Calculated properties

[PBEsol on HSE06 geometries] monoclinic ZrO2 (space group No. 14), interstitial C atom, charge +1, spin 1/2, about C1 symmetry, nucleus: Zr with 7 O at 2.07 to 2.37 Å and 1 C at 2.34 Å, 2.34 Å from the atom with the most spin (remark: this charge is never the stable one; the isotropic part is numerically unsure by about 3 MHz; the isotropic part lacks core polarization): ⁹¹Zr isotropic hyperfine coupling constant = 7.64 MHz